Computed values

| Crystal | Symmetry | Functional | Remark | Mixing enthalpy with respect to C2 ScInSi₂O₇ and C2 ScAlSi₂O₇ [meV per atom] |
|---|---|---|---|---|
| Sc₂AlInSi₄O₁₄ | C2 | PBE0 | doubtful: it includes the strain energy of another functional's geometry | 14.24 |